Simulation summary

α-cristobalite silica [P4_12_12, tetragonal] | r2SCAN | heat of formation -3.02 eV/atom [experiment: formation enthalpy = -906.9 kJ/mol (α-cristobalite, 298 K)]
rhombohedral Ga6AlP3As4 [R3m, rhombohedral] | AM05 (remark: doubtful: it includes the strain energy of another functional's geometry) | heat of formation -0.37 eV/atom
monoclinic lanthanum niobate [P2/c, monoclinic] | PBEsol | heat of formation -3.26 eV/atom
PbCdSiTe4 [R3m] | PBEsol | heat of formation -0.09 eV/atom
cubic ordered Si0.5Sn0.5 [Fm-3m, cubic] | PBEsol | heat of formation 0.27 eV/atom
orthorhombic ordered PbS0.5Se0.5 [Amm2, orthorhombic] | rev-vdW-DF2 | heat of formation -0.57 eV/atom
monoclinic AgMg2InSe4 [Cm, monoclinic] | MACE-MPA-0 (machine-learned potential) | heat of formation -0.83 eV/atom
orthorhombic GeAl [Cmmm, orthorhombic] | optB86b-vdW | heat of formation 0.18 eV/atom
trigonal tin nitride [P31c, trigonal] | PBE (remark: doubtful: it includes the strain energy of another functional's geometry) | heat of formation 0.34 eV/atom
orthorhombic ordered Ba0.5Sr0.5ZrO3 [Amm2, orthorhombic] | PBEsol | heat of formation -3.38 eV/atom
PbSnZr2O6 [R3m] | SevenNet-0 (machine-learned potential) | heat of formation -2.47 eV/atom
mitrofanovite Pt3Te4 | r2SCAN+rVV10 (remark: doubtful: it includes the strain energy of another functional's geometry) | heat of formation -0.42 eV/atom
monoclinic ScMnAl2O6 [Pc, monoclinic] | PBE+U | heat of formation -3.12 eV/atom
tetragonal CdSnSe2 [P4/nmm, tetragonal] | rev-vdW-DF2 | heat of formation -0.24 eV/atom
rhombohedral PbMgS2 [R-3m, rhombohedral] | LDA | heat of formation -1.10 eV/atom
trigonal Ta2WC3 [P-3m1, trigonal] | PBEsol | heat of formation -0.39 eV/atom
cubic CsSbP2 [Fd-3m, cubic] | SevenNet-l3i5 (machine-learned potential) | heat of formation 0.45 eV/atom
rhombohedral HfNb2CrC4 [R3m, rhombohedral] | r2SCAN | heat of formation -0.62 eV/atom
orthorhombic Mg2HgSe2S [Cmc2_1, orthorhombic] | PET-OMAD-S (machine-learned potential) | heat of formation -0.90 eV/atom
monoclinic HfRu2NbO8 [P2/m, monoclinic] | PBEsol | heat of formation -2.08 eV/atom
rhombohedral Sb8Te9 [R-3m, rhombohedral] | PBE+D3(BJ) | heat of formation -0.11 eV/atom
monoclinic TaMo3Se5Te3 [Pm, monoclinic] | LDA | heat of formation -0.51 eV/atom
rhombohedral Bi4Se3 [R-3m, rhombohedral] | PBE | heat of formation -0.28 eV/atom
Cu2AlGaO4 [P-3m1] | LDA | heat of formation -1.95 eV/atom
rhombohedral In7PAs6 [R3m, rhombohedral] | PBE | heat of formation -0.24 eV/atom
hexagonal InGa2Sb3 [P6_3mc, hexagonal] | LDA | heat of formation -0.10 eV/atom
cubic NaCsGeF6 [F-43m, cubic] | PET-MAD-S 1.6 (machine-learned potential) | heat of formation -2.94 eV/atom
rhombohedral Ga3Ge2 [R-3m, rhombohedral] | PET-OMat-S (machine-learned potential) (remark: doubtful: it includes the strain energy of another functional's geometry) | heat of formation 0.13 eV/atom
In4GaSb5 [R3m] | LAK (remark: doubtful: it includes the strain energy of another functional's geometry) | heat of formation -0.31 eV/atom
orthorhombic NbTiMo2Te8 [Pmm2, orthorhombic] | rVV10 | heat of formation -0.29 eV/atom
orthorhombic AlB3N4 [Pmm2, orthorhombic] | PET-OMat-S (machine-learned potential) (remark: doubtful: it includes the strain energy of another functional's geometry) | heat of formation -0.88 eV/atom
orthorhombic TiNbSi4 [Amm2, orthorhombic] | revPBE (remark: doubtful: it includes the strain energy of another functional's geometry) | heat of formation -0.45 eV/atom